* Zr2Hf6Ti (space group Amm2): DFT (PBEsol) formation energy 0.04 eV/atom